Calculations on MnInF3 (P-1) with r2SCAN+U+rVV10 yield a heat of formation of -2.43 eV atom⁻¹.